Computed values

| crystal | system | method | remark | zinc-67 quadrupolar coupling C_Q [MHz] |
|---|---|---|---|---|
| low-density a-InGaZnO4 (ρ = 4.75 g/cm³) | Zn atom (bonded to 4 O at 1.90 to 2.17 Å), melt-quench model no. 8, without defects | LAK on r2SCAN geometries | such values missed their lab check; a learned potential made the glass | 34.9 |